First-principles data

DFT (PBEsol) gives InGa2P3 (space group I-4m2) (uniaxial strain ε = -3.6% along [100]) (remark: without LO-TO splitting) a highest zone-center phonon frequency of 367 cm⁻¹.
DFT (PBEsol) gives AgNaBr2 (space group R-3m) (on the lattice of AgNaCl2) (remark: without LO-TO splitting) a highest zone-center phonon frequency of 209 cm⁻¹.
DFT (PBE) gives pyrite-type PdS2 a density of states within about 0.4 eV of the Fermi level of 0.561 states/eV per atom.
SevenNet-0 (machine-learned potential) predicts that MgCdZnO3 (space group P3m1) (biaxial ε∥ = -2%, (11-20) plane) has an energy relative to the unstrained cell of 6.758 meV/atom and a mean in-plane stress, positive in tension of -4.899 GPa.
DFT (PBE) predicts that B2 TiNi (space group Pm-3m) has a density of states within about 0.2 eV of the Fermi level of 1.422 states/eV per atom.
r2SCAN0 gives SnOS (space group P213) a theoretical smallest direct gap of 1.800 eV.
GLLB-SC predicts that TiSiC2 (space group P63mc) has a mean electron effective mass of 0.47 electron masses.
r2SCAN meta-GGA gives a sheet of ScSbTe2Se a theoretical band gap of 1.30 eV.
DFT-LDA predicts that WMo3S8 (space group Pmm2) (+3% biaxial strain in the (010) plane) has a mean electron effective mass of 0.56 electron masses.
PBE+D4 predicts that CdHgZn3Te5 (space group Cm) (+3% uniaxial strain along [001]) has a volume of 31.2 Å³ per atom.
DFT (PBEsol) predicts that Al3Nb3N8 (space group P-6) has a mean electron effective mass of 0.83 electron masses.
DFT (PBE) gives Sr2BiTaO6 (space group Amm2) (remark: doubtful: it includes the strain energy of another functional's geometry) a formation energy of -2.40 eV per atom.
DFT (PBEsol) predicts that SnGeSi6 (space group Pm) (remark: doubtful: the gap is so narrow that the bands may be crossed or inverted) has a theoretical band gap of 0.13 eV.
r2SCAN meta-GGA predicts that InGa3Al2As6 (space group P3m1) has a lattice constant a of 4.046 Å, a lattice constant c of 20.06 Å, a density of 4.832 g/cm³, a mean distance to the nearest neighbour of 2.472 Å, a shortest distance from In to its first shell of neighbours of 2.563 Å and a longest distance from In to its first shell of neighbours of 2.637 Å.
r2SCAN meta-GGA gives Pd4Se3S5 (space group R3) (biaxial ε∥ = +2%, (10-10) plane) (remark: doubtful: the average over energy may be far from the value at the Fermi level itself, and can even change the other way) a density of states within about 0.4 eV of the Fermi level of 0.546 states/eV per atom.
PBE+D3(BJ) gives AlB3N3As (space group Pmm2) a theoretical band gap of 0.78 eV.
rev-vdW-DF2 predicts that Ga4TeSe3 (space group P-3m1) has a volume of 26.4 Å³ per atom.
GFN1-xTB (tight binding) gives InGaAlP3 (space group P3m1) a volume of 23.2 Å³ per atom.
r2SCAN meta-GGA gives TiNb2Mo5 (space group Cm) (-2.4% biaxial strain in (001), no Poisson relaxation) a mean distance to the nearest neighbour of 2.692 Å, a shortest distance from Nb to its first shell of neighbours of 2.679 Å and a longest distance from Nb to its first shell of neighbours of 3.243 Å.
revPBE gives Rb2CuSbCl6 (space group P-3m1) (P = 1.5 GPa) a theoretical smallest direct gap of 1.815 eV.
PET-OMat-S+D3(BJ) (machine-learned potential) gives AgCu7O4 (space group R-3m) (uniaxial strain ε = -1.5% along [1-100]) a volume of 13.3 Å³ per atom.
DFT (PBEsol) gives Ba2LaCu3O7 (space group Pmmm) (at 5 GPa) a density of states within about 0.4 eV of the Fermi level of 0.335 states/eV per atom.
PBE+U gives AgFe6VO12 (space group P-1) a net magnetic moment of 0.00 μB per atom.
DFT (PBE) predicts that CaMn2As2 (space group P-3m1) (-2% biaxial strain in the (0001) plane) has a volume of 20.3 Å³ per atom.